Crystal  Symmetry  Case  Method  Remark  Result  measured
2H-Si  -  (10-11) surface, 7.3 Å film, hydrogen-capped  HSE06 hybrid DFT  -  calculated Eg (direct) 2.047 eV; surface energy referenced to the bulk and molecular H2 0.270 J m⁻²  bulk Si (Fd-3m): smallest direct gap 3.4 eV (300 K)
Ir2NbYSb2  #31  (110) surface, 8.0 Å film  HSE06 hybrid DFT  -  calculated Eg (direct) 0.512 eV  -
Mo2TiS6  #8  -  HISS  doubtful  calculated Eg (direct) 0.664 eV  -
Zn2CaRb2Se4  #12  (010) surface, 8.2 Å film  HISS  -  calculated Eg (direct) 2.349 eV  -
LuFrS2  -  (11-20)-oriented film, about 8 Å thick (on the ordered crystal's own axes), with Rb for the outermost Fr  HISS  -  calculated Eg (direct) 3.593 eV  -
LuNaO2  #166  (11-20) surface, 9.9 Å film  HSE12  -  calculated Eg (direct) 4.074 eV  -
Sn3S4Se2  #12  atomically thin sheet, 2 layers  r2SCAN+D3(BJ)  -  calculated Eg (direct) 1.286 eV  -
ordered Cd0.8Zn0.2Te  #8  -  HSE06 hybrid DFT  -  calculated Eg (direct) 1.575 eV  Cd0.8Zn0.2Te (alloy, F-43m): optical gap 1.57 eV (300 K, transmission cut-on energy, optical transmission)
AlBiTe3  #11  (010) surface, 8.3 Å film  GGA-PBEsol  -  calculated Eg (direct) 0.962 eV  -
AgAsO3  #148  -  TASK  -  calculated Eg (direct) 1.490 eV  -
MgPb3S4  R-3m  (10-10) surface, 3.5 Å film  HSE06 hybrid DFT  -  calculated Eg (direct) 1.061 eV  -
GaScMg  #216  -  N12-SX  doubtful: the gap is so narrow that the bands may be crossed or inverted  calculated Eg (direct) 0.391 eV  -